DFT results

Calculations on an ordered monolayer of the sulfonic acid C8H18O3S (R-SO3H → RSO3* + ½ H2, R = octyl) on pristine Al(111) (surface density 4.84 molecules per nm², 1 in each cell) with rev-vdW-DF2 (remark: this kind of calculation missed its lab check; such changes were mostly too negative; a thicker slab binds a little more weakly) yield a change in work function after coating (Δφ) of -1.96 eV. With optB88-vdW on rev-vdW-DF2 geometries, we obtain for an ordered monolayer of the alcohol C4H10O (R-OH → RO* + H*, R = butyl, H* on a surface anion) on bare monoclinic ZrO2(001) (3.73 molecules per nm², 1 per cell) (remark: this kind of calculation missed its lab check; such changes were mostly too negative; the surface may rebuild to a lower form) a coating-induced vacuum level shift without band bending of -1.30 eV. Calculations on an ordered monolayer of the phosphonic acid C12H27O3P (R-PO(OH)2 → RPO3H* + ½ H2, R = dodecyl) on pristine Ti(0001) (surface density 4.49 molecules per nm², 1 in each cell) with optB88-vdW on rev-vdW-DF2 geometries (remark: this kind of calculation missed its lab check; r2SCAN+rVV10's magnetism here may be an artefact; such changes were mostly too negative; noisy by about 0.05 eV; without spin, though the layer may be magnetic) yield a change in work function after coating (Δφ) of -2.13 eV. With r2SCAN+rVV10 on rev-vdW-DF2 geometries, we obtain for an ordered monolayer of the phosphonic acid C12H27O3P (R-PO(OH)2 → RPO3H* + H*, R = dodecyl, H* on a surface anion) on uncoated beta-Ga2O3(010) (surface density 1.46 molecules per nm², 1 in each cell) (remark: this kind of calculation missed its lab check; such changes were mostly too negative; protons moved, so the layer isn't quite the equation's product) a coating-induced vacuum level shift without band bending of 0.25 eV. With optB88-vdW on rev-vdW-DF2 geometries, we obtain for an ordered monolayer of the sulfonic acid C6H6O3S (R-SO3H → RSO3* + ½ H2, R = phenyl) on pristine Ru(0001) (surface density 3.17 molecules per nm², 1 in each cell) (remark: this kind of calculation missed its lab check; such changes were mostly too negative; noisy by about 0.05 eV) a change in work function after coating (Δφ) of -2.67 eV. Calculations on an ordered monolayer of the carboxylic acid C13H23F3O2 (R-COOH → RCOO* + H*, R = 12,12,12-trifluorododecyl, H* on a surface anion) on bare rutile SnO2(110) (3.11 molecules per nm², 2 per cell) with r2SCAN+rVV10 on rev-vdW-DF2 geometries (remark: this kind of calculation missed its lab check; sensitive to the slab's thickness; such changes were mostly too negative) yield a coating-induced vacuum level shift without band bending of -1.03 eV. With BEEF-vdW on rev-vdW-DF2 geometries, we obtain for an ordered monolayer of the carboxylic acid C19H38O2 (R-COOH → RCOO* + ½ H2, R = octadecyl) on unfunctionalized RuAl(110) (surface density 3.99 molecules per nm², 1 in each cell) (remark: this kind of calculation missed its lab check; r2SCAN+rVV10's magnetism here may be an artefact; such changes were mostly too negative) a change in work function after coating (Δφ) of -1.33 eV. Calculations on an ordered monolayer of the phosphonic acid C6H2F5O3P (R-PO(OH)2 → RPO3H* + ½ H2, R = pentafluorophenyl) on pristine Ir(111) (surface density 3.93 molecules per nm², 2 in each cell) with optB88-vdW on rev-vdW-DF2 geometries (remark: this kind of calculation missed its lab check; such changes were mostly too negative; noisy by about 0.05 eV) yield a change in work function after coating (Δφ) of -0.75 eV.